Calculated properties

[LDA on r2SCAN+rVV10 geometries] freestanding anatase-phase (I41/amd) TiO₂ nanosheet with (001) faces and 6 cation layers, -2% equibiaxial strain, adsorbate-free (remark: not checked against measurements; these methods wrongly put other TiO2 phases below rutile): energy relative to the bulk rutile (P42/mnm) phase without strain = 325.3 meV per cation, energy of the equally strained crystal that it was cut from relative to the bulk rutile (P42/mnm) phase without strain = -33.1 meV per cation
[LAK on r2SCAN geometries] amorphous mixed oxide of indium, gallium and zinc in the atomic proportions 2:1:1, O atom (bonded to 1 In and 3 Zn; 1.99 Å from the defect) at interstitial H (charge -1; as a hydroxyl; nearest metals In at 2.6 Å, Zn at 2.6 Å, In at 2.6 Å, In at 2.6 Å and Zn at 2.7 Å) (remark: such values missed their lab check; a learned potential made the glass; it may ionize in a larger cell; metals trap two of the electrons, and in HSE06 such forms are almost never as stable as charge +1): oxygen-17 quadrupolar coupling C_Q = -2.33 MHz
[r2SCAN+rVV10] (110) surface of molybdenum carrying 0.9 F per nm² on the terrace, etch step *MoF3 + *F → MoF4(g) (the Mo is an adatom, and takes F from the terrace), 1.12 nm² supercell (remark: not checked against measurements; the path was followed in a higher electronic state): E_rxn to the adsorbed product state = 0.02 eV
[ωB97X-D3(BJ)] gaseous Ga(NEt2)3⁺, doublet, cation of: tris(diethylamido)gallium: zero-point energy = 11.402 eV
[ωB97M-V//ωB97X-D3(BJ)] gas-phase dissociative electron attachment e⁻ + Ir(iPr-amd)(CO) → Ir(CO) + iPr-amd⁻, iPr-amd: N,N'-diisopropylacetamidinato (remark: not checked against measurements): thermochemical threshold E_th(0 K) = 1.71 eV
[rev-vdW-DF2] CH₃CC adsorbed on the Si-terminated TaSi₂(10-12) surface: net charge of the adsorbed species by Bader analysis = -2.27 e, work function change upon adsorption at one adsorbate per 1.53 nm² = -0.20 eV, highest harmonic wavenumber of the adsorbate = 3003 1/cm
[LC-ωPBE-D3(BJ)/SMD//B3LYP-D4] aqueous reaction HF + H9FN6Si4 (SMILES F[Si]12N[SiH]3N[SiH](N[SiH](N3)N1)N2) → H10F2N6Si4 (SMILES N[SiH]1N[SiH]2N[SiH](N1)N[Si](F)(F)N2), undissociated species, c = 1 mol/L, pure H2O as implicit solvent only (remark: checked against only a few measurements; the continuum hydrates HF too weakly): Gibbs free energy change for the reaction at 25 °C = -128.1 kJ/mol
[a collision-limit estimate on PBE0-D3(BJ) with Lindemann falloff] gas-phase reaction CH2NH → CHNH + H (remark: not checked against measurements): log k upper limit (base 10, k in s⁻¹) at 300 °C and 100 Pa N₂ = -22.1